Calculations on TiRu₄Si₃ (No. 229) with DFT (r2SCAN) yield a magnetic moment of 0.00 μB/atom.

With r2SCANh, we obtain for PbMg₈Cd₁₅Zn₈O₃₂ (No. 12) a magnetic moment of 0.00 μB/atom.

With r2SCANh, we obtain for Cu₁₆ReB₁₅S₃₂ (No. 81) a magnetic moment of 0.00 μB/atom.

Calculations on Ca₆Cu₆BiP₅ (No. 189) with r2SCANh yield a magnetic moment of 0.00 μB/atom.

With DFT (r2SCAN), we obtain for Mg₂Ge₃O₈ (No. 212) a magnetic moment of 0.00 μB/atom.

Calculations on ordered In₀.₂₅Ga₀.₇₅Te (No. 14) with r2SCAN+rVV10 yield a magnetic moment of 0.00 μB/atom.

With hybrid DFT (HSE06), we obtain for Ba₃Ti₂Nb₂O₁₂ (No. 224) a magnetic moment of 0.00 μB/atom.

Calculations on Sr3SiO5 (P4/ncc) with DFT (r2SCAN) yield a magnetic moment of 0.00 μB/atom.